Computed values

Co4 Pd1 (10-11) surface (R-3m), slab thickness = 4.4 Å / optPBE-vdW (remark: doubtful: it includes the strain energy of another functional's geometry) / E_surf: 2.18 J/m2
Cd1 Sn2 Te3 (1 0 0) surface (I4/mmm), slab thickness = 6.6 Å / DFT-PBEsol / E_surf: 0.48 J/m2